DFT results

Calculations on the (100) BiTeS2O surface (space group P4/nmm) (11.8 Å film) with DFT-r2SCAN yield a density of states within about 0.2 eV of the Fermi energy of 0.266 states/eV per atom.

With SOGGA, we obtain for the (110) surface of Co2Pd2Ni3 (space group Imm2) (10.4 Å film) a density of states within about 0.2 eV of the Fermi energy of 1.272 states/eV per atom, a near-EF spin polarization of -78.55 % and a largest on-site spin moment of 1.973 Bohr magnetons.

With DFT-HSE06, we obtain for a (11-20)-oriented slab of BaLa3 (about 11 Å thick) a density of states within about 0.2 eV of the Fermi energy of 1.341 states/eV per atom.

With r²SCAN+D3(BJ)-ATM+SOC, we obtain for LaRhSn3 (space group I4mm) a density of states within about 0.2 eV of the Fermi energy of 0.337 states/eV per atom.

Calculations on a (100)-oriented slab of ScHfSn (about 8 Å thick ({110} on the underlying tetragonal axes), with Ti for the outermost Sc) with DFT-PBEsol yield a density of states within about 0.2 eV of the Fermi energy of 1.027 states/eV per atom, a near-EF spin polarization of 20.91 % and a largest on-site spin moment of 0.869 Bohr magnetons.

Calculations on a (100) film of TaSiP (about 8 Å thick (on the ordered crystal's own axes), with Nb for the outermost Ta) with DFT-r2SCAN yield a density of states within about 0.2 eV of the Fermi energy of 0.386 states/eV per atom.

Calculations on a (100)-oriented slab of Pd4AgSn (about 8 Å thick (on the ordered crystal's own axes), with Au for the outermost Pd) with TM (remark: doubtful) yield a density of states within about 0.2 eV of the Fermi energy of 0.346 states/eV per atom.

Calculations on the (101) Zr4AuAg surface (space group P4/mmm) (12.5 Å film) with optB86b-vdW yield a density of states within about 0.2 eV of the Fermi energy of 0.904 states/eV per atom.

With DFT-PBEsol, we obtain for the (010) MnBiO4 surface (space group Cmmm) (6.7 Å film) a density of states within about 0.2 eV of the Fermi energy of 0.420 states/eV per atom, a near-EF spin polarization of 48.62 % and a largest on-site spin moment of 2.295 Bohr magnetons.

Calculations on the (101) TiZn surface (space group P4/mmm) (9.0 Å film) with r²SCAN+rVV10 yield a density of states within about 0.2 eV of the Fermi energy of 1.236 states/eV per atom.

Calculations on the (10-11) Cr8Ru5 surface (space group R-3m) (11.8 Å film) with DFT-r2SCAN yield a density of states within about 0.2 eV of the Fermi energy of 1.072 states/eV per atom.

Calculations on the (010) Y2Hf2N3 surface (space group C2/m) (6.7 Å film) with HISS yield a density of states within about 0.2 eV of the Fermi energy of 0.338 states/eV per atom.